compound	case	method	remark	result
(101) surface of α-cristobalite SiO2 with a single-silanol density of 4.9 nm⁻²	etch step (*O)SiF2(CH3) + HF(g) → *OH + SiF3(CH3)(g) (HF breaking the last Si-O back bond), simulation cell of 1.63 nm²	transition-state theory on RPBE//r²SCAN+rVV10	r2SCAN+rVV10 missed its lab check on barriers	log10 of the reaction rate per free site in s⁻¹ from the gas phase at 1 Torr and 25 °C -14.8; log10 of the reaction rate per free site in s⁻¹ from the gas phase at 1 Torr and 250 °C -7.6; log10 of the reaction rate per free site in s⁻¹ from the gas phase at 1 Torr and 600 °C -3.7; log₁₀ of the surface reaction rate constant k (s⁻¹) from the adsorbed state at 25 °C -8.9; log₁₀ of the surface reaction rate constant k (s⁻¹) from the adsorbed state at 250 °C 0.0
Si(110) with every top Si atom bearing a single F	etch step (*Si)SiF3 + Br(g) → *Si• + SiBrF3(g) (Br• breaking the last Si-Si back bond; once the site has reacted with 2 F2), surface area of 1.25 nm² per cell	transition-state theory on HSE06-D3(BJ)//r²SCAN+rVV10	this method missed its lab check on barriers; a lower path may exist; semilocal DFT tends to lower or remove radicals' barriers; without the halogen atom's spin-orbit coupling	log10 of the reaction rate per free site (s⁻¹) from the gas at 1 Torr and 25 °C -5.2; log10 of the reaction rate per free site (s⁻¹) from the gas at 1 Torr and 250 °C -1.2; log10 of the reaction rate per free site (s⁻¹) from the gas at 1 Torr and 600 °C 1.0
Ge(110), with one H on each top Ge atom	etch step (*Ge)(*GeH)2Ge• + NF3(g) → (*Ge)(*GeH)2GeF + NF2(g) (the dangling bond taking F from NF3), 1.36 nm² cell	transition-state theory on r²SCAN+rVV10	this method missed its lab check on barriers; semilocal DFT tends to lower or remove radicals' barriers	log10 of the reaction rate per free site in s⁻¹ from the gas phase at 1 Torr and 25 °C 2.7; log10 of the reaction rate per free site in s⁻¹ from the gas phase at 1 Torr and 250 °C 2.8; log10 of the reaction rate per free site in s⁻¹ from the gas phase at 1 Torr and 600 °C 3.2; log₁₀ of the surface reaction rate constant k (s⁻¹) from the adsorbed state at 25 °C 10.9; log₁₀ of the surface reaction rate constant k (s⁻¹) from the adsorbed state at 250 °C 11.7